compound & space group & case & theory & remark & result \\
\hline
aminated m-HfO$_{2}$(001) (3.8 μ-NH$_{2}$ nm⁻², 3.8 μ-OH nm⁻²) & - & surface O atom (bonded to 2 Hf, and to Mo of the adsorbate; accepting an H bond from O; 0.4 Å below the adsorbate-free surface's top heavy atom) beside intact adsorbed MoO2Cl2, areal coverage of 0.95 per square nanometer & HSE06 ΔSCF on r2SCAN+rVV10 geometries & its lab check passed, but had no case like this; the surface is metastable, as it has a lower form & O 1s core ionization energy (relative to the vacuum level of the surface with no adsorbate, calibrated using one experimental peak) 535.35 eV; ΔBE(O 1s) vs. the substrate peak 0.65 eV \\
hexagonal TaN & P-62m & oxygen diffusing interstitially, via kick-out of N by O, along [001], the slowest diffusion direction & r2SCAN + harmonic transition-state theory & not checked against measurements; a lower path may have been missed & log₁₀[D(100 °C)/(m² s⁻¹)] -72.4; log₁₀[D(400 °C)/(m² s⁻¹)] -42.5; log₁₀[D(800 °C)/(m² s⁻¹)] -28.6; diffusion activation energy Q (from the slope of the Arrhenius plot at 400 °C) 4.98 eV; log₁₀ of the diffusivity prefactor in m²/s at 400 °C -5.2 \\
amorphous SiO2 with 4.1 OH per nm² & - & reaction O-H* + O-NbF4* → (O)2NbF3* + HF (later ligand exchange; following O-H* + NbF5 → O-NbF4* + HF; the grafted Nb is bonded to one O and one OH of the surface), 1.45 nm² cell & transition-state theory on HSE06-D3(BJ)//r2SCAN+rVV10 & r2SCAN+rVV10 missed its lab check on barriers; a lower path may exist; one patch of a glass that a learned potential made; the products lie above the transition state; the saddle may be that of another motion & log₁₀ of the first-order rate constant for barrier crossing at 100 °C, in s⁻¹ -1.4; log₁₀ of the first-order rate constant for barrier crossing at 200 °C, in s⁻¹ 1.8; log₁₀ of the first-order rate constant for barrier crossing at 300 °C, in s⁻¹ 3.9; log₁₀ of the first-order rate constant for barrier crossing at 400 °C, in s⁻¹ 5.4 \\
N vacancy near the interface of SiO2 on Si3N4 (model 2) & - & interface 2, depth 6.3 Å into a-Si$_{3}$N$_{4}$, 3 silicon neighbors & HSE06 & one site in one model; this method missed its lab check; includes rebonding & vertical defect level above the valence band edge of amorphous Si$_{3}$N$_{4}$, charge state +2 to +1 3.11 eV; reorganization energy in the final charge state, q = +2 → +1 1.99 eV; vertical defect level above the valence band edge of amorphous Si$_{3}$N$_{4}$, charge state +1 to +2 -1.00 eV; reorganization energy in the final charge state, q = +1 → +2 2.12 eV; mass-weighted distortion ΔQ (+2/+1) 13.8 amu^½ Å \\
MoF$_{5}$ adsorbed on the I-precovered (5.6 nm⁻²), Si-terminated (112) surface of tetragonal MoSi$_{2}$ & - & in-plane cell area 1.24 nm² & rev-vdW-DF2 & the surface itself rearranges; the layer rearranges into a higher form than its reference, and a lower one may exist; the search may have missed a lower arrangement of the layer & total net Bader charge summed over the adsorbate atoms -0.83 e; adsorption-induced work function change 0.30 eV; highest harmonic vibrational frequency of the adsorbate 673 1/cm \\
tetragonal (P42/nmc) ZrO2 with Ba on 6.25% of the cation sites and Ta on 12.5% of the cation sites & - & stress-free, one quasi-random Zr26Ta4Ba2O64 cell & HSE06 on r2SCAN+rVV10 geometries & not checked against measurements; the tetragonal cell is distorted, and is tetragonal only on average & calculated electronic band gap (counting any defect levels) 5.0 eV \\
a single Mg adatom on Al(111) & - & - & r2SCAN+rVV10 & this method missed its lab check on metal adatoms & adsorption energy referenced to the isolated gas-phase atom (negative if bound) -1.232 eV \\
Y,W co-doped antipolar orthorhombic Pbca ZrO$_{2}$ with 12.5% Y and 6.25% W on the cation sites & - & zero stress, one Zr$_{26}$Y$_{4}$W$_{2}$O$_{64}$ special quasirandom structure (SQS) & r2SCAN+rVV10 & - & volume per cation 34.10 Å^3 \\
the aqueous cleavage of the Si-O bond of Si(OH)2F-OSi(OH)3 (a cluster model of SiO2) by water & - & 6 further explicit waters, in pure water, associative path & PBE0-D3(BJ)/SMD//B3LYP-D4 & this method missed its lab check & maximum Gibbs energy rise from the reactants or any minimum to a later transition state at 25 °C 52.8 kJ/mol; log10 of the Eyring rate constant per bond (s⁻¹) in pure water at 25 °C 3.5 \\
otherwise H-covered Si(110) & - & band of the Si-H stretch of SiH3 bonded to Si (one mode per cell) at the reacting site after the step SiH3Cl(g) → SiH3* + Cl* (at two bonded surface atoms (bare Si and bare Si)), 1.3 nm² cell & r2SCAN+rVV10 & not checked against measurements; the product may have lower forms & absolute IR intensity A per cell (E-field perpendicular to the surface) 0.1 km/mol \\
substrate-free Hf$_{0.5}$Zr$_{0.5}$O$_{2}$ film with a thickness of 8 cation layers, cut parallel to the (011) plane of the polar Pca21 crystal & - & polar axis: c, ordering: alternate Hf and Zr planes, adsorbates per 37 Å²: 1 NH$_{2}$⁻ on positive face, 1 H⁺ on negative face & PBEsol on r2SCAN+rVV10 geometries & not checked against measurements; the bare film is only metastable & reaction energy ΔE per +/− charge pair deposited on the surfaces of the adsorbate-free slab, with NH$_{3}$ as reactant (negative if downhill) -2.019 eV \\
oxidative attack of H$_{2}$SO$_{5}$ in water on the Si–Si bond of SiF$_{2}$-Si at a (100)-type edge of the hydrogen-terminated Si10 cage model of silicon & - & 3 additional explicit water molecules, 1 M preassociated etchant, stepwise oxidation & ωB97M-V/SMD//B3LYP-D4 & this method missed its lab check & relative electronic energy of the pre-reactive complex (separated reactants set to zero) -26.5 kJ/mol; electronic energy of TS1 (Si–O bond formation and H transfer) relative to the separated reactants 12.5 kJ/mol; electronic energy of the adduct intermediate relative to the separated reactants -4.7 kJ/mol; relative electronic energy of TS2 (Si-O forming, Si-Si breaking, O-O breaking, H transfer) vs. separated reactants 19.2 kJ/mol; electronic energy of the exit-channel complex relative to the separated-reactant asymptote -564.0 kJ/mol \\
vapor-phase conversion of GeH$_{2}$Cl$_{2}$ and AlH$_{3}$ into GeH$_{3}$Cl and AlH$_{2}$Cl by exchange of ligands & - & - & PW6B95-D3(BJ)//ωB97X-D3(BJ) & not checked against measurements & ΔH of reaction at 298 K -93.2 kJ/mol \\
amorphous In-Ga-Zn-O (In:Ga:Zn = 3:1:1) & - & O atom (neighbours In at 2.15 Å (which has 5 O), In at 2.17 Å (5 O), In at 2.27 Å (6 O), In at 2.38 Å (6 O); 2.65 Å from the defect) at an O vacancy (charge +2; the missing O was bonded to 4 In; nearest metals In at 2.2 Å, In at 2.4 Å, In at 2.5 Å, In at 2.8 Å and Zn at 3.3 Å) & r2SCAN ΔSCF & not checked against measurements; a learned potential made the glass; includes a lasting rearrangement of the glass; without the cell's charged background, about 0.2 eV higher per unit of positive charge & O 1s BE shift vs. mean O BE of the defect-free film 0.32 eV \\
surface reaction Si(CH$_{3}$)$_{3}$(OC(CH$_{3}$)(CHC(CH$_{3}$)(O)))(ads) → acac(ads) + Si(CH$_{3}$)$_{3}$(ads) on Pt(111) & - & acac: acetylacetonate & rev-vdW-DF2 & not checked against measurements & ΔE of reaction with adsorbates at infinite separation 0.02 eV \\
reaction Ti(N(CH3)2)2Cl2* → Ti(N(CH3)2)2Cl* + Cl* on Al-terminated γ-TiAl(110) precovered with 3.7 N(CH3)2 per nm² & - & in-plane cell area 1.37 nm² & harmonic transition-state theory on rev-vdW-DF2 & this method missed its lab check on clean surfaces' barriers; the program warned about an electronic state; the layer rearranges into a higher form than its reference, and a lower one may exist; may be too fast, as any rise to the separated fragments isn't counted & log10 of the forward rate constant in s⁻¹ at 200 °C -6.3; log10 of the forward rate constant in s⁻¹ at 300 °C -3.7; log10 of the forward rate constant in s⁻¹ at 400 °C -1.9; decadic logarithm of the reactive sticking coefficient at 300 °C in the absence of blocking by the layer -16.8 \\
otherwise H-terminated diamond (111) surface & - & reaction H(g) + SiH3* → SiH2* + H2(g) (abstraction by a radical) at a surface C atom, co-adsorbed H on an adjacent C, slab supercell with 0.88 nm² surface area per side & r2SCAN+rVV10 & - & difference in zero-point energy between the transition state and the adsorbed state -0.02 eV; ZPE correction to the transition state energy, referenced to the separated reactants 0.01 eV; ZPE shift of the initial-state adsorption energy (before reaction) 0.04 eV; difference in zero-point energy between the separated products and the separated reactants (products minus reactants) 0.00 eV \\
GaAlAs$_{2}$ (space group P-4m2) in which Be replaces 3.12% of the Al atoms (3.4×10²⁰ cm⁻³) & - & neutral dopants arranged periodically in an ordered alloy, fixed undoped r2SCAN cell, without spin-orbit interaction & r2SCAN & not checked against measurements & distance of the Fermi level below the top of the valence band when as many holes are added to the undoped host's rigid bands 0.122 eV; rigid-band density of states at the Fermi level of the undoped host at the same hole concentration 4.7e+21 per eV per cm³ \\
amorphous In-Ga-Zn oxide (In:Ga:Zn = 1:4:1) & - & Ga atom (bonded to 4 O; 3.13 Å from the defect) at an O vacancy holding two H (charge 0; as two H on metals; the missing O was bonded to 3 Ga and 1 Zn; nearest metals Ga at 1.7 Å, Ga at 2.0 Å, Ga at 2.4 Å, Zn at 2.7 Å and Ga at 3.5 Å) & r2SCAN & such values missed their lab check; a learned potential made the glass & ⁷¹Ga quadrupolar coupling constant C_Q 8.9 MHz; asymmetry parameter η of the electric field gradient tensor 0.39 \\
amorphous In-Ga-Zn oxide (In:Ga:Zn = 2:1:3) & - & In atom (neighbours O at 2.09, 2.14, 2.18, 2.23 and 2.24 Å; nearest metal Zn at 2.96 Å; 5.12 Å from the defect) at an O vacancy with one H 3.5 Å away (charge 0; as H on metal; the missing O was bonded to 1 Ga and 3 Zn; the metals nearest to the vacant site are Zn at 1.6 Å, Zn at 2.0 Å, Zn at 2.0 Å, Zn at 2.2 Å and Zn at 3.2 Å) & r2SCAN & a learned potential made the glass; this form is never the stable one in HSE06 & s-like net spin within the atom's PAW radius 0.004 electrons; atomic p spin population (PAW sphere) 0.001 electrons; spin-up minus spin-down d occupation in the atom's PAW sphere 0.000 electrons \\
(0001)-oriented β-Si$_{3}$N$_{4}$ with surface concentrations of 6.0 × 10¹⁴ NH$_{2}$/cm² and 6.0 × 10¹⁴ NH/cm² & - & Si atom (in a molecule with no bond to the surface; bonded to H and 3 N) of intact adsorbed SiH(NMe2)3, areal coverage of 0.67 per square nanometer & HSE06 ΔSCF on r2SCAN+rVV10 geometries & its lab check passed, but had no case like this & Si 2p3/2 core ionization energy (relative to the vacuum level of the surface with no adsorbate, calibrated using one experimental peak) 105.76 eV; ΔBE(Si 2p3/2) vs. the substrate peak 1.09 eV \\
clean TiN(100) surface & - & C atom (in C4H12HfN2; bonded to 3 H and N; C-N 1.46 Å; one of 3 alike) of the adsorbed product of the step Hf(NMe2)3* → Hf(NMe2)2* + NMe2* (earlier: Hf(NMe2)4 dissociates at its bond to NMe2), areal coverage of 0.86 per square nanometer & RPBE ΔSCF on r2SCAN+rVV10 geometries & its lab check passed, but had no case like this; the program warned about the relaxation's electronic state; the product may have lower forms & E$_{B}$(C 1s) (E$_{F}$ = 0, calibrated to one experimental line) 286.33 eV \\
monoclinic Al$_{7}$BN$_{8}$ & Cm & $\mathrm{Ni_{i}}$ center, atomically ordered alloy & HSE06 & a lower state may be missing; less sure for a partly filled d or f shell; a charge may not be stable; the carriers may be the host's own; the host's gap may be too narrow; this method missed its lab check & ε(0/2-) − E$_{v}$ 4.77 eV; E$_{c}$ − ε(0/2-) 0.27 eV \\
a Ge dangling bond (backed by three Si) with added F near the interface of SiO2 on relaxed Si0.75Ge0.25(001) & - & 0.6 Å into the Si0.75Ge0.25 from interface 2 & HISS & one site in one model; the site was built around H, so may be tight; a lower structure may be missing; not checked against measurements & dissociation energy for release of a free F atom, defect charge q = 0 in both initial and final states 4.84 eV; energy cost of removing the bound F as a free atom with the Fermi energy at the valence band edge E$_{v}$ of Si$_{0.75}$Ge$_{0.25}$ 4.84 eV; binding energy relative to an isolated F atom with the Fermi level at midgap of Si$_{0.75}$Ge$_{0.25}$ (positive = bound) 4.83 eV; F removal energy referenced to the free atom at E$_{F}$ = E$_{v}$ + E$_{g}$ of Si$_{0.75}$Ge$_{0.25}$ (positive if bound) 4.20 eV \\
N substituting for O, with extra H, close to the interface of amorphous Al$_{2}$O$_{3}$ with bixbyite-type In$_{2}$O$_{3}$(001) & - & distance to interface 1: 2.5 Å, bixbyite In$_{2}$O$_{3}$ side & HSE06 & one site in one model; the passivant doesn't stay bonded at the defect; its depth differs with its charge & M$_{tot}$ (spin) for charge state +5 1 μB; highest Hirshfeld atomic spin density, on N, q = +5 0.50 μB \\
near-interface Si dangling bond (back bonds: 2 Si, 1 O) in Al$_{2}$O$_{3}$ on Si(001) & - & 0.6 Å into the Si from interface 2, the lower (001) face of Si against Al2O3, total charge 0, reaction: Si• + HCl → Si-Cl + H & HSE06 & one path at one site in one model; the released atom ends up bonded, not free; an end point may not be fully relaxed; more than one step, with one saddle converged; not checked against measurements & activation barrier in the forward direction 0.17 eV; energy of the transition state relative to the final state 1.31 eV \\
saturated AlN(10-10) with one Al–NH$_{2}$ bond per topmost Al and one N–H bond per topmost N & - & band of the torsion of CH3 bonded to N (mixed with the skeletal bend at Hf bonded to five N; rock of CH3 bonded to N; one mode per cell) at the reacting site after the step N-H* + Hf(NMe2)4 → N-Hf(NMe2)3* + HNMe2, in-plane cell area of 0.9 nm² & r2SCAN+rVV10 & not checked against measurements; noisy force constants; the product may have lower forms; less sure, as it couples to atoms that were held & absolute IR intensity A per cell (E-field perpendicular to the surface) 3.1 km/mol \\
uncovered (0001) face of ruthenium & - & band of the C-H stretch of CH3 bonded to Ru and Si (the lower in wavenumber of 2 such; 2 modes per cell) at the reacting site after the step SiHMe3 → SiMe3* + H*, in-plane cell area of 1.0 nm² & rev-vdW-DF2 & such values missed their lab check in r2SCAN+rVV10; the product may have lower forms & intensity-weighted band centre (harmonic) 2529 1/cm \\
ZnTe (F-43m) with a substitutional phosphorus concentration of 1.1×10²¹ cm⁻³ (6.25% of the tellurium sublattice) & - & non-SOC calculation, ordered array of charge-neutral dopants, undoped r2SCAN+rVV10 cell parameters & r2SCAN & not checked against measurements & relative band velocity at E$_{F}$ (doped/undoped, with the dopant-array band-folding correction) 0.97; Bloch spectral weight of the unfolded band at the Fermi level E$_{F}$ 94 %; P band character at E$_{F}$ 6.1 %; wavefunction weight of the undoped band on the replaced atom at k$_{F}$ 5.2 % \\
cubic AlAs & F-43m & H interstitial at the As-core 90° Shockley partial dislocation, Burgers vector 1/6⟨112⟩, line along ⟨110⟩, glide plane (111), core structure: glide set, with the double-period reconstruction, one defect per 16.1 Å of line & HSE06 on r2SCAN geometries & not checked against measurements; includes the potential of a charged line, which depends on the cell & charge transition level ε(-1/-2) at the dislocation core, relative to the bulk VBM 1.33 eV \\
non-crystalline Ga-Zn oxide of metal composition Ga:Zn = 1:1 & - & O atom (bonded to 2 Ga and 2 Zn; 3.14 Å from the defect) at an O vacancy with one H 2.5 Å away (charge -1; as H on metal; the missing O was bonded to 1 Ga and 2 Zn; the metals nearest to the vacant site are Ga at 1.6 Å, Zn at 1.7 Å, Zn at 2.2 Å, Ga at 2.9 Å and Ga at 3.3 Å) & r2SCAN & not checked against measurements; a learned potential made the glass; metals trap two of the electrons; without the cell's charged background, about 0.2 eV higher per unit of positive charge; with the core hole its sign may differ & initial-state ΔBE(O 1s) vs. the O mean in the defect-free film -0.14 eV; initial-state contribution to the O 1s binding energy shift, referenced to the same atom with no defect present -0.22 eV \\
a shorted capacitor of tetragonal (P4mm) PbTiO3 (001) on SrO-ended SrRuO3(001) and under Ir(001) & - & 17 cation planes thick, ending in TiO2, cubic perovskite SrRuO3 and fcc Ir strained to fit the film, abrupt single-domain model, polarized away from the top interface & RPBE on r2SCAN+rVV10 geometries & not checked against measurements; carriers spilled into the film in r2SCAN+rVV10, so barriers and fields reflect a pinned band edge, not the interface & out-of-plane electric field E$_{z}$ inside the film (negative if antiparallel to P) -2.4 MV/cm \\